Calculated properties

crystal & space group & method & electronic permittivity & ionic permittivity & refractive index & birefringence & reflectance below the gap & electronic polarisability [Å³ per formula unit] \\
\hline
Li(H2SeO3)(HSeO3) & Pc & r²SCAN & 2.97 & 4.13 & 1.72 & 0.055 & 0.071 & 12.3 \\
NiY$_2$BaO$_5$ & Immm & r²SCAN+U and HSE06 & 4.10 & 17.8 & 2.03 & 0.036 & 0.115 & 15.0 \\